{"compound": "the reaction CH3CH(CH3)CHC(CH3)CH3* → CH3C(CH3)CHC(CH3)CH3* + H* on Ru(0001)", "method": "optB88-vdW//rev-vdW-DF2", "remark": "not checked against measurements", "ΔE_rxn (species adsorbed separately) [eV]": -0.48}
{"compound": "Mo(CO)6* → Mo(CO)5* + CO* on Mo(110)", "method": "RPBE//rev-vdW-DF2", "remark": "this method puts whole depositions too far uphill", "ΔE_rxn (species adsorbed separately) [eV]": -0.84}